Calculations on N on O's site next to interstitial H in α-Al2O3 (space group R-3c) (charge 0, atom: Al with 5 O at 1.85 to 2.02 Å and 1 N at 1.88 Å, 1.9 Å from the defect) with r2SCAN yield a Bader charge of Al (ground state) of 2.50 e and a change in the Bader charge of Al (from the perfect crystal) of -0.01 e.